- Si dangling bond (backed by three Si) with added S near the interface of SiO2 on Si0.75Ge0.25(001) strained to Si, 0.8 Å into the Si0.75Ge0.25 from interface 2: DFT (r2SCAN) (remark: one site in one model; the site was built around H, so may be tight; a lower structure may be missing; the passivant also bonds to other atoms; the defect moves or rebonds away from this site; not checked against measurements) passivation reaction energy (negative if exothermic) exchanging atoms with orthorhombic S8 (Fermi level at mid-gap of Si0.75Ge0.25) -0.66 eV, passivation reaction energy (negative if exothermic) from H2S, releasing H2 (Fermi level at mid-gap of Si0.75Ge0.25) -0.38 eV
- amorphous Ga-Zn oxide (Ga:Zn = 1:5), O atom (bonded to 1 Ga and 3 Zn; 2.99 Å from the defect) at interstitial H (charge -1; as a hydroxyl; nearest metals Zn at 2.4 Å, Zn at 2.6 Å, Zn at 2.7 Å, Zn at 2.7 Å and Zn at 2.7 Å): DFT (r2SCAN) (remark: such values missed their lab check; a learned potential made the glass; metals trap two of the electrons, and in HSE06 such forms are almost never as stable as charge +1; includes a lasting rearrangement of the glass) C_Q(¹⁷O) -3.49 MHz, η$_{Q}$ 0.49
- the reaction cyclo[C(CH2)CCCHCH(O)]* → cyclo[C(CH)CCCHCH(O)]* + H* on Ir(100): r2SCAN+rVV10//rev-vdW-DF2 (remark: not checked against measurements) ΔE$_{rxn}$ (species adsorbed separately) 0.14 eV
- Ca-substituted polar orthorhombic HfO$_{2}$ with Ca on 6.25% of cation sites and 3.12% of the O sites vacant to compensate it, (001) film at +2% biaxial strain, one quasi-random Hf30Ca2O62 cell, lowest unconstrained path found for polarization reversal in 32 formula units: r2SCAN+rVV10 (remark: not checked against measurements; the path passes a structure below both polar states; its saddle is one of uniform reversal) energy barrier to polarisation reversal, ΔE$_{b}$ 32.0 meV per formula unit